First-principles data

LDA run on ZnCd3TeSe3 (R3m) finished: bulk modulus K = 57 GPa
WC run on Sr2Cu3O5 (Immm) (remark: doubtful: it includes the strain energy of another functional's geometry) finished: formation energy = -1.51 eV atom⁻¹